Calculated properties

pristine Cu(111), surface Cu atom (bonded to 9 Cu, and to Al of the adsorbate; level with the adsorbate-free surface's top heavy atom; one of 2 alike) beside the adsorbed product of the step AlMe2(OiPr) → AlMe(OiPr)* + Me*, adsorbate coverage of 1.14 per nm²
functional: RPBE ΔSCF on r²SCAN+rVV10 geometries
remark: its lab check passed, but had no case like this; the product may have lower forms
core-level Cu 2p3/2 binding energy (from the Fermi level, calibrated to one measured line): 932.95 eV
core-level Cu 2p3/2 binding-energy shift (relative to the substrate's own line): 0.14 eV

the reaction Ir(cod)* → Ir(cyclo[CH2CH2CHCHCH2CHCHCH])* + H* on Ir(100), cod: 1,5-cyclooctadiene
functional: rev-vdW-DF2
remark: this method missed its lab check
activation barrier from the adsorbed reactant: 0.97 eV

amorphous 10:1:1 indium-gallium-zinc oxide, In atom (bonded to 6 O; to 5 O without the defect; 2.54 Å from the defect) at interstitial H (charge +1; as a hydroxyl; nearest metals In at 2.5 Å, In at 2.6 Å, In at 2.6 Å, In at 2.8 Å and In at 3.1 Å)
functional: DFT (r2SCAN)
remark: such values missed their lab check, which had only other elements; a learned potential made the glass; includes a lasting rearrangement of the glass; the sign means little, as η is near 1
quadrupole coupling C_Q of ¹¹⁵In: 139 MHz
field-gradient asymmetry η: 0.98

reaction Al(Me-amd)* → Al* + Me-amd* on Al/Cu-terminated η2-CuAl(001) (axes b < c < a), Me-amd: N,N'-dimethylacetamidinate
functional: rev-vdW-DF2
remark: this method puts whole depositions too far uphill
reaction energy (each species adsorbed separately): -0.38 eV

surface-hydroxylated m-HfO2(-111) (2.3 OH_t and 2.3 OH_br per nm²), surface O atom (bonded to H and Hf, and to Hf of the adsorbate; accepting an H bond from O; 0.1 Å above the adsorbate-free surface's top heavy atom) beside intact adsorbed Hf(OiPr)4, adsorbate coverage of 0.57 per nm²
functional: r²SCAN ΔSCF on r²SCAN+rVV10 geometries
remark: its lab check passed, but had no case like this
core-level O 1s binding energy (from the vacuum level of the adsorbate-free surface, calibrated to one measured line): 536.76 eV
core-level O 1s binding-energy shift (relative to the substrate's own line): 1.55 eV
initial-state part of the O 1s shift (relative to the substrate's own line): 0.54 eV
final-state (screening) part of the O 1s shift (relative to the substrate's own line): 1.01 eV

the gas-phase dissociation PdF(acac) → PdF + acac, acac: acetylacetonato
functional: B2GP-PLYP-D3(BJ)//ωB97X-D3(BJ)
remark: not checked against measurements
bond dissociation energy at 0 K: 2.86 eV

Ru50W50 (amorphous), generated by melt quenching
functional: r²SCAN on PBEsol geometries
remark: a learned potential made the glass
density of states at the Fermi level: 0.78 states/(eV atom)

single Zn adatom at a type-A step edge (square microfacet) of Al(111)
functional: r²SCAN+rVV10
energy at the step's foot relative to the terrace: -0.816 eV

α-cristobalite SiO2(101) slab bearing 4.9 single silanols (≡Si-OH) per square nanometer of surface, band of the bend of OH bonded to Si (mixed with the Si-O stretch of OH bonded to Si; 2 modes per cell) at the reacting site before the step O-SiMe3* + MgCp2 → O-Mg(C5H5)* + Si(C5H5)Me3 (earlier: SiMe3(NMe2) binds at O-H and loses NMe2 as HNMe2), cell area 1.6 nm²
functional: rev-vdW-DF2
remark: such values missed their lab check in r2SCAN+rVV10
harmonic wavenumber (intensity-weighted mean): 879 cm-1

RhCl3 on NH/Rh(111) at a precoverage of 7.9 NH/nm², surface cell area 1.01 nm²
functional: rev-vdW-DF2
remark: this method missed its lab check on clean surfaces
adsorption energy (negative if bound): -3.81 eV

ordered Mg0.125Zn0.875Se in #216, B-for-Se substitution (BSe), ordered alloy, 16e site, 4 Zn neighbours at a mean 2.47 Å
functional: hybrid DFT (HSE06)
remark: the host's gap may be too narrow
transition level above valence band (+3/+1): 0.94 eV
transition level below conduction band (+3/+1): 1.56 eV
transition level above valence band (-1/-2): 1.97 eV
transition level below conduction band (-1/-2): 0.52 eV

the reaction MoO2Cl2* → MoOCl2* + O* on Mo(321) precovered with 5.4 Si per nm², 1.11 nm² cell
functional: harmonic transition-state theory on rev-vdW-DF2
remark: this method missed its lab check on clean surfaces' barriers; may be too fast, as any rise to the separated fragments isn't counted
log10 of the reaction probability per collision from the gas (300 °C): 0.0

heavily vanadium-doped SiGe (F-43m, 1.5×10²¹ dopant atoms/cm³ on 6.25% of the germanium sites), ordered alloy, neutral dopants in a periodic supercell, undoped r2SCAN lattice parameters, without SOC
functional: TASK on r²SCAN geometries
remark: the same calculation in HSE06 missed its lab check
calculated change in the band gap (undoped host with as many holes in jellium): 0.035 eV
optical effective mass (undoped host with as many holes in jellium): 0.322 m_e
unscreened plasma energy (undoped host with as many holes in jellium): 2.50 eV

gas-phase conversion of Ti(CH3O)3F to Ti(CH3O)4 via protonolysis by CH3OH with release of HF
functional: r²SCAN-D4//ωB97X-D3(BJ)
remark: the same calculation in ωB97M-V missed its lab check on transition metals' reaction enthalpies
reaction enthalpy at 298 K: 48.8 kJ/mol

amorphous In-Ga-Zn oxide (In:Ga:Zn = 3:2:1), In atom (neighbours O at 2.05, 2.06, 2.15, 2.18 and 2.28 Å; nearest metal Ga at 2.86 Å; 2.43 Å from the defect) at an O vacancy (charge +2; the missing O was bonded to 4 In; nearest metals In at 2.3 Å, In at 2.4 Å, In at 2.6 Å, In at 2.7 Å and Ga at 3.3 Å)
functional: r²SCAN ΔSCF
remark: not checked against measurements; a learned potential made the glass; the structure isn't a minimum in HSE06; without the cell's charged background, about 0.2 eV higher per unit of positive charge
core-level In 3d binding-energy shift (relative to its element's mean in the defect-free film): 0.53 eV

amorphous layers of HfO2 and SiO2 between TiN(001) contacts with 1.7 × 10¹⁴ cm⁻² of additional oxygen, Ti atom (bonded to 1 O at 2.02 Å and 4 N at 2.04 to 2.17 Å; 2.2 Å from the defect's centre; in the electrode's outer plane against the amorphous HfO2) at an N vacancy (in the electrode's outer plane against the amorphous HfO2) in a stack
functional: LAK ΔSCF on r²SCAN geometries
remark: atoms' shifts narrowly missed their lab check; one small model of the interface; the stack has a lower, rebuilt form
core-level Ti 2p binding-energy shift (relative to the same atom without the defect): -0.29 eV